| crystal | symmetry | method | result |
|---|---|---|---|
| TmScIn₂Te₄ | P2/m, No. 10 | r2SCAN+rVV10 | CIELAB lightness L* 71; color coordinate a* -1; CIE b* -5; colour coordinate C* (CIELAB) 5 |
| Sr4AlSn3 | Pmm2 | DFT (r2SCAN) | mean atomic volume 35 A^3/atom |
| Nb₂AuAl₃ | P6₃/mmc, No. 194 | DFT (r2SCAN) | elastic stiffness constant C11 303 GPa; elastic stiffness constant C12 83.7 GPa; elastic stiffness constant C13 97.1 GPa; elastic stiffness constant C33 338 GPa; elastic stiffness constant C44 99.1 GPa |
| Pd5ZnSb | P4/mmm | DFT (r2SCAN) | heat of formation -0.4 eV atom⁻¹ |
| Tl₃CdMn₂F₉ | P3̄m1, No. 164 | r2SCAN+U | ΔE to next VB (same spin) 0.00 eV |
| Cs₂CaCe₂S₆ | C2/m, No. 12 | r2SCAN+rVV10 shifted to the HSE06 gap | long-wavelength refractive index 2.19; high-frequency dielectric constant ε_∞ 4.81; refractive index at 589 nm 2.40; long-wavelength birefringence 0.187; Δn at 589 nm 0.305; direct absorption onset at α = 1 μm⁻¹ 2.66 eV |
| TaRu3Ge2 | P4/mmm | DFT (r2SCAN) | heat of formation -0.3 eV atom⁻¹ |
| Y2CoGaC | P4/mmm | DFT (r2SCAN) | electron occupation of the 4p subshell per gallium atom 2.4; occupied Ga 4p band centre relative to E_F -1.92 eV; electron occupation of the 2p subshell per carbon atom 3.4; occupied C 2p band centre relative to E_F -3.57 eV |
| ScTiAl4 | F-43m | DFT (r2SCAN) | average spin moment m_s per Ti site including the moments it induces 0.89 μ_B |
| Y5CuAg4 | P4/mmm | DFT (r2SCAN) | elastic stiffness constant C11 109 GPa; elastic stiffness constant C12 53.8 GPa; elastic stiffness constant C13 54.6 GPa; elastic stiffness constant C33 109 GPa; elastic stiffness constant C44 34.5 GPa; elastic stiffness constant C66 34.4 GPa |
| Mg2PdAu | P4/mmm | DFT (r2SCAN) | average Mg Bader charge 1.60 e; average Pd Bader charge -1.48 e; average Au Bader charge -1.73 e |
| KMnRhCl₆ | P312, No. 149 | r2SCAN+U+rVV10 | hole eff. mass (ab plane) 8.3 m0; m*_h,∥c 11 m0 |